DFT-PBE gives Ge2 Mn1 Sc2 (P4/mbm) an energy of formation of -0.6 eV per atom. the free ion's multiplets predicts that B1 Eu3 O6 (Cmc2<sub>1</sub>) has a free f ion's effective moment at 300 K of 3.1 μB. r²SCAN+U predicts that Co1 Na2 Ni1 O4 (P2/m) has an energy of formation of -1.4 eV per atom. DFT-HSE06 gives O2 Pt1 Rb2 (Immm) an energy of formation of -1.0 eV per atom.